Task: estimate the DFT (r2SCAN) result for Tm15H4O15F11 in P3m1.
Answer: atomic volume 12.2 Å^3/atom